Computed values

r2SCAN meta-GGA gives Ta hopping between interstitial positions in hafnium diboride (space group P6/mmm) a magnetic moment of Ta (in the lowest state) of 0 μB, a relaxation volume (in the lowest state) of 33.4 Å³, a shortest Ta-B distance (in the lowest state) of 2.00 Å and a shortest Ta-Hf distance (in the lowest state) of 2.51 Å.